r²SCAN predicts that a defect pair of the H interstitial and Ba incorporated on the Hf sublattice (H(i)–Ba(Hf)) in m-hafnium(IV) oxide (charge -3, on the O site with 3 Hf at 2.04 to 2.14 Å) has a q_Bader(Hf) for one atom 3.6 Å from the defect center of 2.64 e, a q_Bader(O) for one atom 3.6 Å from the defect center of -1.35 e and a mean QTAIM charge q(O) of 2 atoms 4.0 Å from the centre of the defect of -1.35 e.